Simulation summary

| formula | space group | system | functional | remark | result |
|---|---|---|---|---|---|
| Cr4InAlC2 | P-6m2 | (11-20) surface, 7.2 Å film | r²SCAN | doubtful | density of states within about 0.2 eV of the Fermi level 0.540 states/eV per atom; spin polarisation near the Fermi level 41.85 %; largest spin moment on one atom 2.989 μB |
| BaPtSiSr (11-20) | R3m, No. 160 | 4.3 Å thin film | HSE | - | density of states within about 0.2 eV of the Fermi level 0.640 states/eV per atom |
| RuCoNi2 | P-6m2 | (11-20) surface, 6.4 Å film | r²SCAN | - | density of states within about 0.2 eV of the Fermi level 1.118 states/eV per atom; spin polarisation near the Fermi level -39.41 %; largest spin moment on one atom 2.177 μB |
| AlNSiTi | P63mc, No. 186 | - | DFT-LDA | - | density of states within about 0.2 eV of the Fermi level 0.594 states/eV per atom |